Computed values

HfGeO4 (hafnium germanate) (space group Cmmm, no. 65) by MS-B86bl -> hole conductivity effective mass (directional harmonic mean) 1.714 m₀
CdMgZn3S2Te3 (space group Cm) by r²SCAN -> electron band mass 0.16 m₀